{"compound": "interstitially C-doped (2 3̄ 5)/(1̄ 0 1̄) asymmetric GB (104°) in the MnP-type phase of NiSi", "system": "site ranked 133 of 147 from the most stable by a learned potential, 0.79 solute atoms per nm²", "method": "DFT (r2SCAN)", "remark": "not checked against measurements; may depend on the cell's size", "energy change on segregation from the most stable site in bulk NiSi (negative for binding) [eV]": 0.29}